Computed values

r2SCAN meta-GGA gives the (210) surface plane of Zr₆Ru₇Al₁₆ (Fm3̄m, cubic) a surface energy per unit area of 2.1 J/m2.

r2SCAN+rVV10 gives LaPdSb (P6₃/mmc, hexagonal) a B_0 of 89 GPa.

r2SCAN meta-GGA predicts that the (010) surface plane of Ga₂TeSe₂ (Cc, monoclinic) has a surface energy per unit area of 0.3 J/m2.

Boltzmann equation in r2SCAN+U, with Lu's mass set to 69.7 gives Lu3CuO6 (P-1) (temperature: 300, mass of: Lu, mass: 69.7) an average lattice thermal conductivity at 300 K (BTE, r2SCAN+U) with the atomic mass of one element changed of 8.68 W/m·K, a largest eigenvalue of the κ_l tensor at 300 K (Peierls–Boltzmann equation, r2SCAN+U, mass of one species rescaled) of 9.91 W/m·K, a lowest directional κ_L at 300 K (r2SCAN+U, phonon BTE, one element's mass altered) of 7.06 W/m·K, a lattice thermal conductivity anisotropy ratio κ_max/κ_min at 300 K (BTE, r2SCAN+U, one element's mass changed) of 1.40, a mean lattice thermal conductivity κ_l at 300 K with all elements monoisotopic and one assigned a different mass (Boltzmann transport, r2SCAN with a Hubbard U) of 8.69 W/m·K and an average frequency-normalised phonon broadening at 300 K from Boltzmann transport in r2SCAN+U with a modified mass for one element of 2.90 %.

r2SCAN meta-GGA predicts that SrMg₂Ga₂N₄ (Cm, monoclinic) has a ρ of 4.77 g/cm³, an energy above the lowest-energy combination of other phases of -28 meV per atom and a cohesive energy (E_coh) of 4.17 eV per atom. Measurements on SrMg2Ga2N4 (tetragonal, I4/m) find a density of 4.77 g/cm³ (173 K, calculated from X-ray cell).

r2SCAN+rVV10, averaged at 300 K predicts that hawleyite (cadmium monosulfide) has an avg. m_h* of 0.86 m₀. As measured, CdS (wurtzite, zincblende) has a hole mass of 0.8 m_e (300 K).

r2SCAN meta-GGA gives the (101̄4) surface plane of Pr₃Rh₇Pd₂ (R3̄m, rhombohedral) a surface energy per unit area of 1.8 J/m2.

r2SCAN meta-GGA gives CsCl-type ScCo a ρ of 5.58 g/cm³, an energy above the lowest-energy combination of other phases of -80 meV per atom, a cohesive energy (E_coh) of 4.66 eV per atom and a Fermi-level density of states of 0.29 per eV per atom.

linear response in PBEsol predicts that Nb₃WSe₈ (Pm, monoclinic) has a dimensionless e-ph coupling constant of 1.39.

r2SCANh predicts that LaMoO₄ (P2₁/c, monoclinic) has a calculated E_g^dir of 1.38 eV, a ρ of 6.21 g/cm³ and an energy above the lowest-energy combination of other phases of 72 meV per atom.

HSE06 hybrid DFT gives chalcopyrite-type zinc tin diphosphide an average volume per atom of 23 Å^3/atom.

GW (G₀W₀@r2SCAN) gives Ca₃Al₂N₄ (C2/c, monoclinic) a calculated bandgap energy of 4.4 eV.

Boltzmann equation in r2SCAN, with Se's mass set to 32.1 predicts that spinel zinc aluminum selenide (temperature: 300, mass of: Se, mass: 32.1) has a coherence fraction κ_C/(κ_P + κ_C) at 300 K from r2SCAN BTE calculations with one element's mass modified of 5.91 %, a four-phonon scattering fraction for heat-carrying modes at 300 K from the Boltzmann transport equation with r2SCAN and an altered atomic mass for one element of 4.6 %, a phonon MFP at 50% κ_L accumulation at 300 K from the r2SCAN BTE with the atomic mass of one element modified of 106.7 nm, a lattice thermal conductivity along the a axis at 300 K from the Boltzmann transport equation in r2SCAN with the atomic mass of one element changed of 8.43 W/m·K, a phonon thermal conductivity along the b axis at T = 300 K from r²SCAN Boltzmann transport calculations with the mass of one atomic species modified of 8.43 W/m·K and a r²SCAN Boltzmann transport lattice thermal conductivity κ_lat along c at 300 K with an artificial mass for one element of 8.43 W/m·K.

HSE06 hybrid DFT predicts that ordered Ta₀.₅Nb₀.₅O₂ (I4₁, tetragonal) has a calculated bandgap energy of 1.2 eV.

rev-vdW-DF2 predicts that Y₃Zr₂N₄ (P3̄m1, trigonal) has a ρ of 6.18 g/cm³, an energy above the lowest-energy combination of other phases of 39 meV per atom and a Fermi-level density of states of 0.50 per eV per atom.

r2SCAN meta-GGA predicts that MgGa₂SiN₄ (I4̄2m, tetragonal) has a calculated Kane energy at the minimum direct band gap of 3.89 eV.

r2SCAN meta-GGA gives Ni₂PtSi₄ (R3̄m, rhombohedral) an average volume per atom of 14 Å^3/atom.

DFT (PBEsol) predicts that LaAu₃In₄ (P4/mmm, tetragonal) (wavelength: 300, thickness: 10) has a lowest plasma energy E_p over electric-field directions of 3.72 eV, an E_p,mid/E_p,max of the three principal plasma energies of 1, a reflectance at 300 nm of 49 %, a Q_LSP (−ε′/ε″) at 300 nm of 0.54, a CIE 1976 lightness (L*) of 83 and a redness (a*) of 0.00.

r2SCAN meta-GGA predicts that the (001) surface plane of Cu₂MgSiTeS₃ (Cm, monoclinic) has a surface energy per unit area of 0.4 J/m2.

r2SCAN meta-GGA gives the (211) surface plane of ScFe₄Si₂ (Pnnm, orthorhombic) an electron work function of 4.3 eV.

DFT (PBEsol) predicts that Hf4TiN4 (I4/m) has a B_0 of 236 GPa.

r2SCAN meta-GGA gives ordered CaZr₀.₅Ti₀.₅GeO₅ (P1̄, triclinic) a κ_L along the highest-κ direction at 300 K (r2SCAN, BTE) of 3.85 W/m·K.

Meep, on r2SCAN gives Sc₃Ru₂Ge₃ (Cmcm, orthorhombic) a wire grid polarizer contrast ratio at 365 nm of 32.9 dB and a pass-axis transmittance of the wire grid at 365 nm of 65 %.

r2SCAN meta-GGA gives Mg2Cu3Ge (P63/mmc) a spectral bandwidth of optical hyperbolicity of 0.00 eV, a metric chroma (C*) of 5, a CIE 1976 lightness (L*) of 84, a redness (a*) of -4, a CIE b* of 1 and a lowest plasma energy E_p over electric-field directions of 4.47 eV.